Simulation summary

Formula, Theory, r2SCAN BTE coherent share of κ_lat at 300 K [%], "Lattice thermal conductivity anisotropy ratio κ_max/κ_min at 300 K (BTE, r2SCAN)", "Lattice contribution to the thermal conductivity along the least conducting axis at 300 K, calculated by solving the BTE with the r²SCAN functional [W/m·K]", "Mean relative phonon linewidth at 300 K (BTE, r2SCAN) [%]", r2SCAN direction-averaged lattice thermal conductivity κL at 300 K [W/m·K]
zinc-blende MgTe, Boltzmann equation in r2SCAN, 0.63, 1.00, 18.18, 0.78, 18.2